Calculated properties

beta-KSiH₃ by r2SCAN → density 1.47 g/cm³, energy above competing phases -68 meV/atom, cohesive energy 2.69 eV/atom
monoclinic HfIn₂I₆ (P2₁/c, #14) by HSE06 → computed least direct gap 2.29 eV
cubic RhH₂ (Fm3̄m, #225) by r²SCAN+rVV10 → density 8.67 g/cm³, cohesive energy 3.51 eV/atom, states at Fermi level 0.24 per eV per atom
GaSb doped to 10^19.65 cm⁻³ with germanium and grown at 650 °C with the anion chemical potential a fraction 0 of the way from the anion-poor to the anion-rich limit by HSE (33% exact exchange) defect energies in mass action (remark: in holes, at the solubility limit) → log10 of the doping limit per cm³ 20.27
4H-SiC grown at T = 1250 °C with anion share 1 and doped with Al to 10^19.35 cm^-3 by VASP (PBEsol with hybrid band edges) → log10 of the holes per cm³ 16.82, log10 of the compensating charge per cm³ 16.83, supersaturation 0.364 eV
orthorhombic CaTlCl₃ (Cmcm, #63) by r²SCAN+rVV10 → volume 27.6 Å³/atom
cubic ZrPbO₃ by r²SCAN+rVV10 → energy of formation -2.71 eV/atom
Ra2ScGaO5 (Imma) by r2SCAN → energy of formation -2.93 eV/atom
cubic Ga₂Pd₆Pr₃ (Im3̄m, #229) by a learned potential, on a structure that the potential relaxed and DFT didn't → volume by a learned potential, on a structure that it relaxed and DFT didn't 19.33 Å³ per atom, formation energy by a learned potential, on a structure that it relaxed and DFT didn't -0.856 eV per atom, energy above rivals by a learned potential, on a structure that it relaxed and DFT didn't 29 meV per atom
RbBe2F5 (P4132) by r2SCAN → computed band gap 8.06 eV
orthorhombic WNa₂O₄ (Fddd, #70), element: Na, temperature: 600, vacancies: 2 by PET-MAD, by classical dynamics → log10 of Na's tracer diffusion coefficient (or its upper limit) at 600 K with 2% of its sites empty, in dynamics under a universal potential -6.19 cm²/s, log10 of Na's ionic conductivity (or its upper limit) at 600 K with 2% of its sites empty, in dynamics under a universal potential -1.23 S/cm, activation energy of Na's diffusion with 2% of its sites empty, in dynamics under a universal potential 0.23 eV
rhombohedral Na₃NO₄ (R3c, #161) by r2SCAN → net moment 0.00 μB/atom
Si: silicon with 2 B and 1 N added, and 2 Si removed, in charge state −1, structure c48f7f by r2SCAN → energy from the start -0.63 eV
trigonal Cs₂S (P3̄m1, #164) by HSE06+D3 → energy of formation -1.12 eV/atom; vs experiment: Cs2S (Pnma): formation enthalpy = -360 kJ/mol (298 K)
WS₂ doped to 10^18 cm⁻³ with niobium and grown at 900 °C with the anion chemical potential a fraction 0.65 of the way from the anion-poor to the anion-rich limit by VASP (PBEsol) (remark: an upper limit) → log10 of the compensating charge per cm³ 12
AlN: AlN with 5 N added, in charge state +2, structure b41868 by our DFT code (PBEsol) → energy from the start -0.14 eV